compound  system  functional  remark  result
β-Si3N4(0001) surface terminated with 6.0 OH nm⁻² and 6.0 NH nm⁻²  reaction aniline → NHPh* + H* (by N-H scission, opening one of the surface's Si-N bonds), 1.50 nm² cell  r2SCAN+rVV10  the slab has a lower form  length of the new H-N bond in the product 1.02 Å; length of the new N-Si bond in the product 1.73 Å
clean (100) surface of TiN  reaction EtOH → OEt* + H* (by O-H scission, with the H going to the surface's N; EtOH = ethanol), 1.16 nm² cell  r2SCAN+rVV10  -  length of the new H-N bond in the product 1.03 Å